ZrP<sub>2</sub>S<sub>6</sub> in No. 84 was studied in r2SCAN meta-GGA, where its formation energy equals -0.80 eV per atom.
In<sub>9</sub>Rh<sub>4</sub>La<sub>11</sub> in No. 65 was studied in r2SCAN meta-GGA, where its formation energy equals -0.76 eV per atom.
V<sub>4</sub>C<sub>2</sub>AsP in No. 187 was studied in r2SCAN meta-GGA, where its formation energy equals -0.70 eV per atom.
Zn<sub>4</sub>AgPd<sub>3</sub>La<sub>2</sub> in No. 115 was studied in r2SCAN meta-GGA, where its formation energy equals -0.57 eV per atom.
Within r2SCAN meta-GGA, Sn<sub>2</sub>NdLi in No. 63 is found to have a formation energy of -0.64 eV per atom.
In<sub>3</sub>ZnCa in No. 107 was studied in r2SCAN meta-GGA, where its formation energy equals -0.34 eV per atom.
AlZnIrCa in No. 38 was studied in r2SCAN meta-GGA, where its formation energy equals -0.57 eV per atom.
Within r2SCAN meta-GGA, Ir<sub>3</sub>Rh<sub>3</sub>Nb<sub>2</sub> in No. 47 is found to have a formation energy of -0.63 eV per atom.
Within r2SCAN meta-GGA, Zn<sub>8</sub>Fe in No. 139 is found to have a formation energy of 0.03 eV per atom.
PdFe<sub>4</sub>Ti in No. 216 was studied in r2SCAN meta-GGA, where its formation energy equals -0.13 eV per atom.
Within r2SCAN meta-GGA, Au<sub>4</sub>LaCa<sub>3</sub> in No. 229 is found to have a formation energy of -0.83 eV per atom.
Within r2SCAN meta-GGA, V3W2Mo in Cmmm is found to have a formation energy of -0.08 eV per atom.